At the PBEsol level, a W-on-Ta substitution in TaHfC₂ (R-3m, No. 166) (substituted fraction x = 1/7) shows a substitution energy E_sub of 1.49 eV. At the HSE06 level, Au substituting for Sn in Ruddlesden-Popper Ba2SnO4 (I4/mmm) (1 in 5) shows a substitution energy E_sub of 6.56 eV. According to PBEsol, O substituting for S in Cu3AsS4 (I-42m) (1 in 16) has a substitution energy E_sub of -0.51 eV. According to PBEsol, an Al-on-Ge substitution in InZnGeN₃ (P2₁, No. 4) (substituted fraction x = 1/6) has a substitution energy E_sub of -0.56 eV. At the PBEsol level, As substituting for Ge in GeSi7 (R-3m) (under +0.8% of biaxial strain in the (0001) plane ({111} on the underlying cubic axes), 1 in 4) shows a substitution energy E_sub of -0.27 eV. At the BEEF-vdW level, a Pb-on-In substitution (site 2 of 3) in In₄AgPd₃Ba₂ (C222, No. 21) (substituted fraction x = 1/12) shows a substitution energy E_sub of 0.23 eV. At the SevenNet-0 (machine-learned potential) level, a Ru-on-Fe substitution in Ga₃Fe₂Mn (Cmmm, No. 65) (substituted fraction x = 1/12) shows a substitution energy E_sub of -0.26 eV. According to PBEsol, a Te-on-Cd substitution in chalcopyrite SnCdP₂ (I-42d, No. 122) (substituted fraction x = 1/8) has a substitution energy E_sub of 2.24 eV. According to optPBE-vdW, a Sb-on-As substitution (site 1 of 2) in Hf₂As (P31m, No. 157) (substituted fraction x = 1/9) has a substitution energy E_sub of 1.64 eV. At the mBEEF level, Pt substituting for Pd in CaPdRuGe2 (I-4m2) (1 in 5) (remark: doubtful: it includes the strain energy of another functional's geometry) shows a substitution energy E_sub of -0.34 eV. According to rVV10, a Te-on-Se substitution in ordered PbS₀.₇₅Se₀.₂₅ (Pmmm, No. 47) (substituted fraction x = 1/4) has a substitution energy E_sub of 0.68 eV. According to HSE06, a Cu-on-Ga substitution in Al₂GaCo₃ (P4/mmm, No. 123) (substituted fraction x = 1/4) has a substitution energy E_sub of 0.90 eV. According to BEEF-vdW, an Ir-on-Zn substitution in monoclinic MoZnO₄ (substituted fraction x = 1/4) (remark: doubtful: it includes the strain energy of another functional's geometry) has a substitution energy E_sub of 3.40 eV. According to LDA, a Se-on-Ga substitution in TlSe-type In₀.₅Ga₀.₅Te (I4/mcm, No. 140) (substituted fraction x = 1/8) has a substitution energy E_sub of 1.74 eV. According to PET-OMat-S (machine-learned potential), a Mg-on-Ca substitution in Cu₃CaSe₃ (R-3, No. 148) (substituted fraction x = 1/4) has a substitution energy E_sub of 1.81 eV. According to PET-MAD-S 1.6 (machine-learned potential), a Mo-on-Hf substitution in Ti₅HfC₃ (C2/m, No. 12) (substituted fraction x = 1/4) has a substitution energy E_sub of 0.32 eV. At the LAK level, a Pb-on-Ti substitution in cubic Laves phase Co₂Ti (substituted fraction x = 1/8) (remark: doubtful: it includes the strain energy of another functional's geometry) shows a substitution energy E_sub of 2.52 eV. At the PBEsol level, Pd substituting for Ag in SrAgZn2In (C2) (1 in 5) shows a substitution energy E_sub of -0.70 eV. At the PBEsol level, a Ru-on-Al substitution in AlNb₂C MAX phase (substituted fraction x = 1/8) (remark: doubtful) shows a substitution energy E_sub of 1.63 eV. According to rev-vdW-DF2, a Bi-on-Sb substitution in SnAuSb (F-43m, No. 216) (substituted fraction x = 1/8) (remark: doubtful: it includes the strain energy of another functional's geometry) has a substitution energy E_sub of -0.04 eV. At the r2SCAN+SOC level, a B-on-N substitution in InHf₂N (R-3m, No. 166) (substituted fraction x = 1/7) (remark: doubtful) shows a substitution energy E_sub of 1.39 eV. According to r2SCAN, a substitutional Cd atom (site 2 of 2) in 4H-Ge (substituted fraction x = 1/72) (remark: doubtful) has a substitution energy E_sub of 1.29 eV. According to r2SCAN, a Pd-on-Pt substitution in Zn₄Pt₂Ba (P4₂/mnm, No. 136) (substituted fraction x = 1/8) has a substitution energy E_sub of 0.40 eV. At the PBEsol level, a Pd-on-Ni substitution in NiCo₂Rb₂S₄ (Fmmm, No. 69) (substituted fraction x = 1/4) shows a substitution energy E_sub of 0.14 eV.